Calculated properties

PBEsol predicts that As1 Li1 (P4/mmm, no. 123) has a N(E) within ~0.2 eV of EF of 0.248 states/eV per atom and a Fermi-surface average of vF of 13.52 10⁵ m/s.